{"compound": "amorphous phase of In-Ga-Zn-O with 2:1:2 cation stoichiometry", "system": "O atom (neighbours Ga at 1.82 Å (which has 4 O), Zn at 2.00 Å (4 O), In at 2.16 Å (5 O), In at 2.40 Å (6 O)), quenched sample no. 7, free of defects, convolved with a 1 eV broadening function, energies calibrated on the observed peak of ZnO", "method": "r²SCAN with a full core hole", "remark": "such values missed their lab check; a learned potential made the glass", "leading-edge position of the O K-edge XAS at σ_abs = 0.25 Mb [eV]": 532.15, "O K-edge absorption centroid position in the 528–548 eV window [eV]": 538.56, "energy of the 1st of 3 peaks in the oxygen K-edge X-ray absorption spectrum [eV]": 533.7, "O K-edge absorption peak energy (2nd of 3 peaks) [eV]": 535.6, "O K-edge XANES peak position (peak 3 of 3) [eV]": 538.8}
{"compound": "amorphous In-Ga oxide (In:Ga = 1:5)", "system": "O atom (bonded to 1 In and 3 Ga; 2.75 Å from the defect) at interstitial H (charge -1; as H on metal; nearest metals Ga at 1.5 Å, Ga at 2.7 Å, Ga at 2.8 Å, Ga at 2.9 Å and Ga at 3.1 Å)", "method": "r²SCAN", "remark": "not checked against measurements; a learned potential made the glass; usually not the lowest form at this charge; without the cell's charged background, about 0.2 eV higher per unit of positive charge; with the core hole its sign may differ", "initial-state ΔBE(O 1s) vs. the O mean in the defect-free film [eV]": 0.66, "initial-state ΔBE(O 1s) vs. the same atom without the defect [eV]": -0.15}